First-principles data

Within rev-vdW-DF2//r2SCAN+rVV10, the reaction O-Hf(NEtMe)3* + iPrOH → O-Hf(NEtMe)2(OiPr)* + HNEtMe (co-reactant's ligand exchange; following O-H* + Hf(NEtMe)4 → O-Hf(NEtMe)3* + HNEtMe; the grafted Hf is bonded to one O and one OH of the surface) on alpha-cristobalite SiO<sub>2</sub> (101) surface, single silanol coverage 4.9 /nm² (1.63 nm² cell) (remark: not checked against measurements) is found to have a precursor-state adsorption energy before reaction (negative = bound) of -0.97 eV, an energy change on going from the separated reactants to the separated products of -0.50 eV, a best-site reaction energy including product desorption, from separated reactants to separated products (best of the sites found) of -0.80 eV, a reaction energy ΔE, separated reactants → adsorbed products (before desorption) of -0.99 eV and an E<sub>des</sub> (product) of 0.49 eV.
Within r2SCAN+rVV10, the etch step (*Si)2(*SiH)CF + HF(g) → (*Si)(*SiH)CHF + *SiF (HF breaking the C-Si back bond; C in place of the reacting Si atom) on Si(100)-(2×1), with one H on each dimer atom (1.18 nm² cell) (remark: not checked against measurements) is found to have an adsorption energy of the pre-reaction complex (negative if exothermic) of -0.41 eV and an energy of reaction (infinitely separated reactants to product) of -0.97 eV.
The reaction PH3(g) + Cl* → PH2* + HCl(g) (exchange with a surface group; the two bonds swap partners) at a surface Ge atom next to Ge on (2×1) phase of Cl-covered Si(001) (2.36 nm² cell) was studied in HSE06-D3(BJ)//r2SCAN+rVV10 (remark: not checked against measurements), where its precursor-state adsorption energy before reaction (negative = bound) equals -0.17 eV, its energy change on going from the separated reactants to the separated products equals 0.07 eV and its reaction energy ΔE, separated reactants → adsorbed products (before desorption) equals 0.33 eV.
Within rev-vdW-DF2//r2SCAN+rVV10, the reaction O-H* + MoO2Cl2 → O-MoO2Cl* + HCl (first ligand exchange) on a-InGaZnO<sub>4</sub> with 6.9 OH/nm² (1.16 nm² cell) (remark: not checked against measurements; one patch of a glass that a learned potential made) is found to have a precursor-state adsorption energy before reaction (negative = bound) of -1.46 eV, an energy change on going from the separated reactants to the separated products of -0.73 eV, a reaction energy ΔE, separated reactants → adsorbed products (before desorption) of -1.05 eV and an E<sub>des</sub> (product) of 0.31 eV.
Within ωB97M-V//r2SCAN+rVV10, the reaction NH3(g) + H* → NH2* + H2(g) (exchange with a surface group; the two bonds swap partners) at a surface Si atom at a step's edge on 4H-SiC(000-1) with bilayer steps and an adsorbed H layer (2.62 nm² cell) (remark: not checked against measurements) is found to have a precursor-state adsorption energy before reaction (negative = bound) of -0.23 eV, an energy change on going from the separated reactants to the separated products of -0.37 eV, a reaction energy ΔE, separated reactants → adsorbed products (before desorption) of -0.44 eV and an E<sub>des</sub> (product) of 0.07 eV.
Within HSE06-D3(BJ)//r2SCAN+rVV10, the etch step *SnF + HCl(g) → *SnF-Cl + H (on 1 F) (HCl splitting its H-Cl bond) on fluorinated rutile SnO2(110), with 4.7 terminal F and 4.7 bridging F per nm² (1.29 nm² cell) (remark: not checked against measurements; sensitive to the slab's thickness) is found to have an adsorption energy of the unreacted molecule (negative = exothermic) of -0.33 eV.
Within RPBE//r2SCAN+rVV10, the reaction Ru(chd)(CO)3 → Ru(chd)(CO)2* + CO (neutral ligand's displacement; chd = 1,3-cyclohexadiene) on β-Si<sub>3</sub>N<sub>4</sub>(0001), surface coverage 6.0 NH<sub>2</sub> nm⁻² and 6.0 NH nm⁻² (1.50 nm² cell) (remark: not checked against measurements) is found to have a precursor-state adsorption energy before reaction (negative = bound) of 0.21 eV, an energy change on going from the separated reactants to the separated products of 1.39 eV, a best-site reaction energy including product desorption, from separated reactants to separated products (best of the sites found) of 1.55 eV, a reaction energy ΔE, separated reactants → adsorbed products (before desorption) of 1.82 eV and an E<sub>des</sub> (product) of -0.43 eV.
Within r2SCAN+rVV10, the ligand transfer F* + SiHCl(CH3)2 → Cl* + SiHF(CH3)2, which hands Cl to a top Al atom (originally bonded to 4 F and 2 O) on amorphous-state AlOF (1.39 nm² cell) (remark: not checked against measurements; one site of one small amorphous model; the starting site has a lower form) is found to have an adsorption energy of the unreacted molecule (negative = exothermic) of -0.81 eV, an energy change of reaction, separated reactants to products after desorption of -0.06 eV, a reaction energy before product desorption, relative to the separated reactants of -1.21 eV and a reaction energy of the product desorption step of 1.15 eV.
The reaction O-H* + SiMe3(NMe2) → O-SiMe3* + HNMe2 (first ligand exchange) on hydroxylated monoclinic ZrO2(001), with 7.5 bridging OH per nm² (1.07 nm² cell) was studied in r2SCAN+rVV10 (remark: not checked against measurements), where its precursor-state adsorption energy before reaction (negative = bound) equals -0.95 eV, its energy change on going from the separated reactants to the separated products equals -1.06 eV, its reaction energy ΔE, separated reactants → adsorbed products (before desorption) equals -1.49 eV and its E<sub>des</sub> (product) equals 0.43 eV.
The reaction B2H6(g) → BH3* + BH3(g) (dissociative adsorption; one BH3 stays on the Si atom) at the two atoms of one dimer (bare Si and bare As) on 2×1-reconstructed Si(001), otherwise H-terminated (2.36 nm² cell) was studied in RPBE//r2SCAN+rVV10 (remark: not checked against measurements), where its precursor-state adsorption energy before reaction (negative = bound) equals 0.11 eV and its energy change on going from the separated reactants to the separated products equals 1.27 eV.
Within rev-vdW-DF2//r2SCAN+rVV10, the reaction O-SiMe3* + TiCl4 → O-TiCl3* + SiMe3Cl (inhibitor's displacement; following O-H* + SiMe3(NMe2) → O-SiMe3* + HNMe2; the grafted Si is bonded to one O of the surface) on hydroxylated α-Al<sub>2</sub>O<sub>3</sub> substrate, (0001) face, bridging OH site density 15.3 nm⁻² (1.37 nm² cell) (remark: not checked against measurements) is found to have a precursor-state adsorption energy before reaction (negative = bound) of -0.53 eV and a best-site reaction energy including product desorption, from separated reactants to separated products (best of the sites found) of -1.22 eV.
The ligand transfer O* + CCl4 → O-CCl3* + Cl*, which hands Cl to a top Hf atom (originally bonded to 6 O) on bare (-111) surface of monoclinic HfO<sub>2</sub> (1.31 nm² cell) was studied in rev-vdW-DF2//r2SCAN+rVV10 (remark: not checked against measurements), where its adsorption energy of the unreacted molecule (negative = exothermic) equals -0.66 eV.
The reaction NH3(g) + CH3* → NH2* + CH4(g) (exchange with a surface group; the molecule's H atom bonds to the surface group's C atom, and the rest of the molecule stays on the surface) at a surface B atom next to Ga on H-passivated GaN(0001), except at the reaction site (H on three top atoms in four, a neighbouring Ga bears H, 1.05 nm² cell) was studied in rev-vdW-DF2//r2SCAN+rVV10 (remark: not checked against measurements), where its precursor-state adsorption energy before reaction (negative = bound) equals -1.71 eV, its energy change on going from the separated reactants to the separated products equals -0.88 eV, its reaction energy ΔE, separated reactants → adsorbed products (before desorption) equals -1.05 eV and its E<sub>des</sub> (product) equals 0.17 eV.
Within HSE06-D3(BJ)//r2SCAN+rVV10, the reaction N-GaMe2* + H → N-GaMe(CH2)* + H2 (hydrogen abstraction by a radical; following N-H* + GaMe3 → N-GaMe2* + CH4; the grafted Ga is bonded to one N and one NH2 of the surface) on GaN(10-10) surface terminated by one NH<sub>2</sub> per top-layer Ga and one H per top-layer N (0.99 nm² cell) (remark: not checked against measurements) is found to have a precursor-state adsorption energy before reaction (negative = bound) of -0.04 eV, an energy change on going from the separated reactants to the separated products of -0.06 eV, a best-site reaction energy including product desorption, from separated reactants to separated products (best of the sites found) of -0.13 eV, a reaction energy ΔE, separated reactants → adsorbed products (before desorption) of -0.13 eV and an E<sub>des</sub> (product) of 0.07 eV.
Within RPBE//r2SCAN+rVV10, the ligand transfer O* + Hacnac → O-H* + acnac* (acnac = 4-iminopent-2-en-2-olate), which hands acnac to a top Zn atom (originally bonded to 3 O) on pristine wurtzite ZnO(10-10) (1.34 nm² cell) (remark: not checked against measurements) is found to have an adsorption energy of the unreacted molecule (negative = exothermic) of -0.44 eV, a product energy with respect to the separated reactants of -0.16 eV and a reaction energy (from the separated reactants to the product, in the surface's lowest form found) of -0.91 eV.
Within RPBE//r2SCAN+rVV10, the reaction SiHCl3(g) → SiHCl2* + Cl* (dissociative adsorption) at the two atoms of one dimer (bare Ge and bare Ge) on 2×1-reconstructed Ge(001), otherwise H-terminated (2.56 nm² cell) (remark: not checked against measurements) is found to have a precursor-state adsorption energy before reaction (negative = bound) of 0.14 eV and an E<sub>rxn</sub> (product vs. separated reactants) of -0.62 eV.
The reaction N-H* + BCl3 → N-BCl2* + HCl (first ligand exchange) on AlN(10-10) surface with one NH<sub>2</sub> bonded to each topmost Al atom and one H to each topmost N atom (0.93 nm² cell) was studied in r2SCAN+rVV10 (remark: not checked against measurements), where its energy of adsorption of the unreacted species (exothermic taken as negative) equals -1.67 eV, its final-state energy with the by-product desorbed, referenced to the isolated reactants equals -0.41 eV, its final-state energy with the by-product desorbed, referenced to the isolated reactants (best site found) equals -1.14 eV, its ΔE (separated reactants → adsorbed products, before desorption) equals -1.62 eV and its energy cost of releasing the product molecule from the surface into the gas phase equals 1.21 eV.
Within RPBE//r2SCAN+rVV10, the reaction PH2C(CH3)3(g) → PHC(CH3)3* + H* (dissociative adsorption; PHC(CH3)3 goes to the Ga atom and H to the As atom) at a threefold atom at the trench's edge and the dimer atom that it bears (bare Ga and bare As) on bare GaAs(001)-β2(2×4) (2.55 nm² cell) (remark: not checked against measurements) is found to have a precursor-state adsorption energy before reaction (negative = bound) of -0.29 eV and an E<sub>rxn</sub> (product vs. separated reactants) of 0.37 eV.
The reaction Si2H6 → SiH3* + SiH3* (dissociative adsorption) on bare TiN(100) (1.16 nm² cell) was studied in rev-vdW-DF2//r2SCAN+rVV10 (remark: not checked against measurements), where its precursor-state adsorption energy before reaction (negative = bound) equals -0.77 eV and its E<sub>rxn</sub> (product vs. separated reactants) equals -0.77 eV.
The etch step *Ge + *OH + HF(g) → *Ge-F + H2O(g) (HF turning OH into H2O; once the site has reacted with 1 HF) on bare rutile GeO2(110) (1.07 nm² cell) was studied in RPBE//r2SCAN+rVV10 (remark: not checked against measurements; sensitive to the slab's thickness), where its adsorption energy of the unreacted molecule (negative = exothermic) equals -0.08 eV, its energy change of reaction, separated reactants to products after desorption equals 1.15 eV, its energy of the separated products relative to the separated reactants, at the most favourable site found equals 0.09 eV and its reaction energy before product desorption, relative to the separated reactants equals 0.00 eV.